Calculated properties

crystal & symmetry & case & functional & remark & result \\
\hline
Hf$_{3}$PTe$_{3}$ & P2$_{1}$/m & neutral V$_{Te}$ defect (3-fold site), 28-atom cell & HISS & - & N(E) within ~0.4 eV of E$_{F}$ 0.305 states/eV per atom \\
Ti2Mn3Si & P63/mmc & neutral Si vacancy, 36-atom cell, from the pure elements & DFT-r2SCAN & - & E$_{f}$ 3.7 eV \\
Y$_{5}$InTe$_{4}$ & I4/m & (100) surface, 9.6 Å film & HISS & - & computed bandgap 0.0 eV \\
Sc$_{2}$InS$_{4}$ & I4$_{1}$/amd & O$_{S}$ defect, 1 in 16 & DFT-HSE06 & - & N(E) within ~0.4 eV of E$_{F}$ 0.084 states/eV per atom \\
MoIr$_{6}$Ga & P4/mmm & - & OFR2 & - & cell volume per atom 14 Å^3/atom \\
Ti$_{4}$Ni$_{2}$P$_{3}$ & Amm2 & Ta$_{Ti}$ defect (site 1 of 3), 1 in 16 & r2SCAN+SOC & - & N(E) within ~0.4 eV of E$_{F}$ 0.531 states/eV per atom \\
HfVGa & P4/nmm & (100) surface, 9.2 Å film & DFT (LDA) & - & N(E) within ~0.2 eV of E$_{F}$ 1.111 states/eV per atom \\
InGaN$_{2}$ & Amm2 & neutral V$_{Ga}$ defect (site 1 of 2), 32-atom cell & DFT-PBEsol & doubtful: the moment doesn't fit the electron count, so bands are partly filled on this k-mesh & net magnetic moment of the simulation cell (spin only) 2.874 μB; largest single-site spin moment (m$_{max}$) 0.496 μB \\
Sc$_{3}$In$_{3}$Ga$_{2}$N$_{8}$ & C2/m & P$_{N}$ defect (site 5 of 5), 1 in 24 & r2SCAN+D3(BJ)-ATM & - & substitution energy 2.5 eV \\
In$_{2}$ZrF$_{6}$ & C2/m & (010) surface, 15.5 Å film & BEEF-vdW & doubtful: it includes the strain energy of another functional's geometry & E$_{surf}$ 0.2 J/m² \\
Mg4RhCu & I422 & - & DFT-PBEsol & - & frequency of the lowest Γ-point optical mode (negative values denote imaginary frequencies) 106.0 cm⁻¹ \\
Pd7CuP2 & I4/mmm & (100) surface, 5.8 Å film & DFT-r2SCAN & - & average nearest-neighbor distance ⟨d$_{NN}$⟩ 2.420 Å; film thickness (nucleus to nucleus) 3.956 Å; shortest interatomic distance 2.318 Å \\
AgCuBiO$_{4}$ & Imma & neutral Bi$_{Cu}$ defect, 28-atom cell, from the pure elements & MACE-MPA-0 (machine-learned potential) & - & E$_{f}$ -1.1 eV \\
Hf$_{4}$S$_{7}$Te & Pm & Sb$_{Te}$ defect, 1 in 4 & rVV10 & - & substitution energy 1.4 eV \\
Ca$_{6}$NiAs$_{2}$ & P$\bar{6}$2m & (10$\bar{1}$0) surface, 13.6 Å film & PBEsol+DMFT & - & largest lasting magnetic moment of any d shell in the paramagnetic regime 0.015 μB; maximum equal-time d-shell moment 0.867 μB; quasiparticle mass enhancement factor m*/m$_{b}$ 1.017 \\
RuGa$_{2}$Al$_{6}$ & P31m & neutral Ru$_{Al}$ defect (13-fold site), 27-atom cell, from the pure elements & DFT-PBEsol & - & E$_{f}$ 0.0 eV \\
B2 cobalt monosilicide & - & Mn$_{Si}$ defect, 1 in 16 & DFT-r2SCAN & - & N(E) within ~0.4 eV of E$_{F}$ 0.269 states/eV per atom; spin polarisation in the vicinity of the Fermi level -20.62 %; net magnetic moment of the simulation cell (spin only) 18.82 μB; largest single-site spin moment (m$_{max}$) 3.503 μB \\
Ag$_{2}$AlGaCl$_{2}$Br$_{6}$ & P1 & - & DFT-PBEsol & - & cell volume per atom 31 Å^3/atom \\
IrPdSi & F$\bar{4}$3m & neutral Ir$_{Si}$ defect, 48-atom cell, from the pure elements & DFT-r2SCAN & - & E$_{f}$ 4.5 eV \\
Pd$_{3}$In & P6$_{3}$/mmc & - & DFT-r2SCAN & - & cell volume per atom 16 Å^3/atom \\
Al$_{3}$GaBP$_{5}$ & Cm & - & DFT-PBEsol & - & H$_{V}$ (empirical estimate) 8.396 GPa; speed of sound (longitudinal, polycrystalline) 7.692 km/s; shear sound speed (polycrystalline) 4.412 km/s; Debye temperature from elastic constants 552.8 K \\
Y$_{2}$IrPd$_{3}$Ga$_{4}$ & P$\bar{4}$m2 & neutral V$_{Pd}$ defect (4-fold site), 30-atom cell & DFT-r2SCAN & - & average nearest-neighbor outward relaxation at the defect site -0.349 Å; displacement d$_{max}$ of the most displaced host atom 0.377 Å \\
L12 PtCu$_{3}$ & - & As$_{Pt}$ defect, 1 in 8 & SevenNet-0 (machine-learned potential) & - & substitution energy 1.0 eV \\
ScGa$_{2}$Al$_{3}$N$_{6}$ & P3m1 & - & DFT-HSE06 & - & computed largest gap near E$_{F}$ 3.959 eV; computed energy separation between the highest filled and lowest empty states 3.959 eV \\